Calculated properties

| crystal | space group | system | theory | remark | ionisation energy [eV] |
|---|---|---|---|---|---|
| ordered WS1.2Se0.8 | Cm | 2D form, 2 layers | LDA | doubtful | 5.49 |